Calculated properties

Crystal; Symmetry; System; Method; Acceptor transition level relative to the valence band maximum [eV]; Trap depth of the deepest defect level, relative to the nearest band edge [eV]
Rb2CuNbOTe3; P21/c; Sb-on-Te substitution (Sb_Te); r²SCAN, against HSE06's band edges; 1.31; 0.81